formula	space group	case	functional	work function [eV]
ordered Ga₀.₂₅Al₀.₇₅	-	(100)-oriented film, roughly 13 Å in thickness, a {211} face of the cubic parent, outermost gallium substituted with indium	GGA-PBE	3.9
Zr-Ti compound ZrTi₂	P6̄m2, #187	(112̄0) face, 11.7 Å thick layer	r2SCAN+rVV10	4.4